At the PBEsol on HSE06 geometries level, Cr in an interstitial position in Si (charge +1, spin 5/2, about Td symmetry, nucleus: Si with 4 Si at 2.35 to 2.42 Å and 1 Cr at 2.75 Å, 2.75 Å from the atom with the most spin, mean of 6 alike) shows a local spin population from Voronoi analysis of 0.073 electrons.